First-principles data

At the MACE-MPA-0 (machine-learned potential) level, rhombohedral Zn2Sc3InO8 [R-3m] (remark: without LO-TO splitting) shows an ω_max(Γ) of 592 cm⁻¹. According to SevenNet-l3i5 (machine-learned potential), monoclinic Mg3Pd6Ag2Au [C2/m] (+1.6% (001) biaxial strain) (remark: without LO-TO splitting) has an ω_max(Γ) of 238 cm⁻¹. At the DFT-PBEsol level, monoclinic YInGe2O7 [C2] (-1% (001) biaxial strain) (remark: without LO-TO splitting) shows an ω_max(Γ) of 893 cm⁻¹. According to DFT-r2SCAN, AuGeAs2 [C2/m] (remark: without LO-TO splitting) has an ω_max(Γ) of 254 cm⁻¹. According to MACE-MPA-0+D3(BJ) (machine-learned potential), triclinic TiZr2Se3S3 [P1] (fixed HfZr2Se3S3 cell) (remark: without LO-TO splitting) has an ω_max(Γ) of 300 cm⁻¹. At the SevenNet-0 (machine-learned potential) level, TlGa3Al2As6 [P3m1] (remark: without LO-TO splitting) shows an ω_max(Γ) of 313 cm⁻¹. According to DFT-PBEsol, cubic Ti3Pd [Pm-3n] (remark: without LO-TO splitting) has an ω_max(Γ) of 293 cm⁻¹. At the PET-OMat-S (machine-learned potential) level, tetragonal Au3InAl2 [P4/mmm] (remark: doubtful: it relaxed to a cell whose proportions differ from the given one's by over 8%; without LO-TO splitting) shows an ω_max(Γ) of 237 cm⁻¹. According to DFT-r2SCAN, L11 PtCu (+4.5% (11-20) biaxial strain) (remark: without LO-TO splitting) has an ω_max(Γ) of 185 cm⁻¹. According to DFT-HSE06, hexagonal La2Ni3Ge [P-6m2] (+1% (0001) biaxial strain) (remark: without LO-TO splitting) has an ω_max(Γ) of 219 cm⁻¹. At the SevenNet-l3i5 (machine-learned potential) level, monoclinic PdAu4Sn [C2/m] (+0.75% (010) biaxial strain) (remark: without LO-TO splitting) shows an ω_max(Γ) of 122 cm⁻¹. At the DFT-PBEsol level, tetragonal SrN2 (strontium diazenide) [I4/mmm] (remark: without LO-TO splitting) shows an ω_max(Γ) of 1567 cm⁻¹.